Computed values

PdFe2CoNi (P4mm) by PBEsol → near-Fermi-level density of states (DOS, window half-width ≈ 0.4 eV) 1.010 states/eV per atom, spin polarization near the Fermi level -58.25 %, largest single-site spin moment (m_max) 2.929 μ_B
V11Co (Immm), (001) surface, 6.1 Å film by r2SCAN+rVV10 → γ_surf 3.27 J m⁻²
Pd6AgAl2 (Fmmm) by PBEsol → Θ_D (elastic) 308.6 K
trigonal In6NP4As (P3m1, No. 156), point defect Ge_In (site 2 of 6), substituted fraction x = 1/18 by PET-MAD-S 1.6 (machine-learned potential) → substitution energy 0.84 eV
tetragonal NbSr2O4 (I4/mmm, No. 139) by HSEsol → near-Fermi-level density of states (DOS, window half-width ≈ 0.2 eV) 0.325 states/eV per atom
(100) tetragonal CuYOSe surface (P4/nmm, No. 129), 5.8 Å thick by HSE06 → theoretical direct band gap 1.226 eV; vs measured: bulk CuYOSe (tetragonal, P4/nmm): optical gap 2.58 eV (powder, direct, diffuse reflection)
RuLa5Te4, slab cut parallel to the (001) plane, thickness t ≈ 10 Å (ordered-cell indices) by PBEsol → near-Fermi-level density of states (DOS, window half-width ≈ 0.2 eV) 0.909 states/eV per atom
tetragonal Al2SSe2 (I4_1md, No. 109), point defect Sb_S, substituted fraction x = 1/6 by r²SCAN → total magnetic moment per cell 1 μ_B, largest single-site spin moment (m_max) 0.364 μ_B
YScTa2O8 (P2) by evGW@r2SCAN → median energy of optical excitations 11.16 eV
(11-20) rhombohedral ScLuO2 surface (R-3m, No. 166), 3.5 Å thick by sX-LDA → theoretical band gap 0.00 eV
rhombohedral YK3Cl6 (R-3, No. 148) by HSE06 → theoretical maximum gap around the Fermi energy 6.732 eV, theoretical HOMO-LUMO gap 6.732 eV
monoclinic CrAgO3F (C2/m, No. 12), point defect N_O (1-fold site), 8.33% N-doped by mTASK (remark: doubtful) → total magnetic moment per cell 1 μ_B, largest single-site spin moment (m_max) 0.578 μ_B
(100) orthorhombic potassium silver trifluoride surface (Pnma, No. 62), 12.3 Å thick by HISS (remark: doubtful: it includes the strain energy of another functional's geometry) → γ_surf 0.08 J m⁻²
monoclinic TaHfSe2Te2 (P2/m, No. 10), 2D slab, thickness of 3 layers by rVV10 → cleavage energy E_cl 0.47 J m⁻²
NbPd2Al3 (P4/mmm), (101) surface, 5.6 Å film by HSE06 (remark: doubtful) → near-Fermi-level density of states (DOS, window half-width ≈ 0.2 eV) 0.391 states/eV per atom
orthorhombic ordered In0.25Ga0.75Se (Imm2, No. 44), point defect Sb_Se (site 3 of 4), substituted fraction x = 1/16 by rVV10 → theoretical HOMO-LUMO gap 0.000 eV